Formula	System	Functional	Remark	Net Bader charge on the adsorbate [e]	Vacuum level shift on adsorption [eV]	Magnitude of the adsorbate's Hirshfeld spin moment [μB]
O₂ adsorbed on bare Ge(111), with adatoms and rest atoms (2×2)	adsorbed as the whole molecule, 0.60 per square nanometre	r2SCAN+rVV10	at best metastable, as a reacted form is lower in r2SCAN+rVV10; a bond of the surface opens	-1.20	0.14	0.00